Calculated properties

InAlP<sub>2</sub> (P-4m2) with 3.12% of the P sites occupied by Te (6.8×10²⁰ cm⁻³), ordered alloy, periodic array of neutral dopants, at the undoped r2SCAN lattice, no spin-orbit coupling by LAK on r2SCAN geometries (remark: not checked against measurements; the sampled k-points may miss some valleys) → E<sub>F</sub> − E<sub>C</sub> (undoped host with the same number of electrons in jellium) 0.247 eV
thermal atomic layer deposition of Ti<sub>5</sub>Si<sub>3</sub> from Ti(CH<sub>3</sub>CH(CH<sub>3</sub>)O)4, SiHCl<sub>3</sub> and H<sub>2</sub> (pulsed in that order) on Ti<sub>5</sub>Si<sub>3</sub>(0001) terminated by both Si and Ti, doses: 10 Pa for 2 s then 100 Pa for 10 s then 100 Pa for 10 s, with 5 s purges by a mean-field microkinetic model on r2SCAN+rVV10//rev-vdW-DF2 (worse than guessing on published processes) (remark: this model missed its lab check; the model has no sink for the precursor's carbon, so any that stays limits growth; some by-products' volatility is assumed; etching, with solid SiO2 favoured; that may be false, as this functional puts deposition too far uphill) → net Si GPC at 300 °C -0.24 atoms/nm², net Ti GPC at 300 °C -0.41 atoms/nm²
bare Si(111), with adatoms and rest atoms (2×2), recoil ejection of Si from the surface, kick along the outward normal to the Si atom, which has 4 Si-Si bonds to the surface and is outermost, 1.54 nm² cell at 0 K, one trajectory after a recoil of 6.834 eV by r2SCAN molecular dynamics → largest force drawing Si back toward the surface 3.46 eV/Å, vertical rise Δz of Si at maximum force 0.98 angstrom, polar ejection angle θ as the Si clears the surface 7 °, parallel kinetic energy E<sub>∥</sub> of Si on clearing the surface 0.01 eV, kinetic energy in the slab upon escape of the silicon atom 0.75 eV, maximum atomic displacement in the slab as the Si atom clears the surface 0.93 angstrom
vitreous Al<sub>2</sub>SiO<sub>5</sub>, reaction Al-O + H2 → Al-H + H-O of one molecule with one Al-O bond, at the bond with the lowest transition state found by r2SCAN+rVV10 (remark: barely checked against measurements; a learned potential made the glass; probably about 0.2 eV too low, to judge by coupled cluster on molecules; the search is unsure in glasses with a metal) → activation energy relative to the molecule's lowest-energy state next to the bond 0.84 eV
amorphous In-Zn oxide (In:Zn = 1:3), O atom (neighbours Zn at 1.91 Å (which has 4 O), Zn at 1.93 Å (4 O), Zn at 1.93 Å (4 O), Zn at 2.46 Å (5 O); 3.02 Å from the defect) at interstitial H (charge -1; as H on metal; nearest metals Zn at 1.6 Å, Zn at 1.7 Å, Zn at 2.8 Å, Zn at 3.1 Å and Zn at 3.2 Å) by LAK on r2SCAN geometries (remark: such values missed their lab check; a learned potential made the glass; usually not the lowest form at this charge; includes a lasting rearrangement of the glass) → C_Q(¹⁷O) 1.87 MHz, η (EFG) 0.83
hafnon (HfSiO<sub>4</sub>), defect pair of aluminum at the silicon position and a vacant oxygen site, charge 0, spin 1/2, about Cs symmetry, nucleus: Hf with 7 O at 2.05 to 2.24 Å, 3.64 Å from the atom with the most spin by DFT-HSE06 (remark: the isotropic part lacks core polarization) → isotropic component of the ¹⁷⁷Hf hyperfine tensor 76.2 MHz, ¹⁷⁷Hf anisotropic hyperfine parameter b (A∥ = a + 2b) 8.99 MHz
BeO in the flat-layer P6_3/mmc-type hexagonal structure (planarity imposed), 33.3% of cation sites occupied by Zn, stress-free, one quasi-random Be32Zn16O48 cell by r2SCAN+rVV10 → mean Be charge state from Bader partitioning, positive for electron loss 1.76 e, mean Zn charge state from Bader partitioning, positive for electron loss 1.30 e, mean O charge state from Bader partitioning, positive for electron loss -1.61 e
wurtzite GaN (space group P6<sub>3</sub>mc, hexagonal), defect pair of calcium at the gallium position and cadmium at the gallium position, net spin 1 μB at charge +1 and 0 μB at charge 0 by DFT-HSE06 (remark: the spin is unsure; may be a broken-symmetry spin state) → mass-weighted structural difference ΔQ = (Σ m<sub>i</sub> ΔR_i²)^½ between charge states +1 and 0 1.22 amu^½ Å, max. atomic displacement, +1/0 0.05 angstrom
GaN(1-100) with an overlayer of SiO<sub>2</sub>, O atom (bonded to 1 Si at 1.58 Å and 1 Ga at 1.79 Å with an angle of 124°; 4.6 Å from the defect's centre; 0.6 Å into the amorphous SiO2 from the interface) at an O vacancy (charge 0; 1.4 Å into the amorphous SiO2 from the interface) in a stack by PBEsol ΔSCF on HSE06 geometries (remark: atoms' shifts narrowly missed their lab check; one small model of the interface) → E<sub>B</sub> − ⟨E<sub>B</sub>⟩ for O 1s (average taken inside the amorphous SiO<sub>2</sub> without the defect) -1.76 eV, O 1s initial-state shift with respect to the average binding energy in the interior of the amorphous SiO<sub>2</sub> without the defect -0.77 eV, ΔBE(O 1s), final-state component, w.r.t. avg. BE inside defect-free a-SiO<sub>2</sub> -0.99 eV
a single Pd adatom on monolayer 1T-SnS2 by r2SCAN+rVV10 → minimum adatom–S distance at the TS of the lowest-barrier hop 2.33 angstrom, adatom z coordinate at the saddle point of the easiest hop, with the clean surface's topmost atom at z = 0 1.04 angstrom, QTAIM (Bader) charge at the saddle point of the lowest-barrier hop 0.17 e, adatom local spin magnetic moment, magnitude, by Hirshfeld analysis at the saddle of the minimum-barrier hop 0.00 μB
InAs (space group F-43m), in uniaxial strain normal to (100), lateral lattice held by DFT-r2SCAN → volume change at 1.2% tensile strain 1.2 %, volume change at 3% tensile strain 3.0 %, volume change at 6% tensile strain 6.0 %, volume change at 9% tensile strain 9.0 %, volume change at 12% tensile strain 12.0 %, volume change at 15% tensile strain 15.0 %
rutile SnO<sub>2</sub>, palladium at the tin position, charge +1, spin 1/2, about C2v symmetry, nucleus: Sn with 6 O at 2.06 to 2.07 Å, 3.71 Å from the atom with the most spin, mean of 2 alike by r2SCAN on HSE06 geometries → Voronoi spin population of the atom 0.000 electrons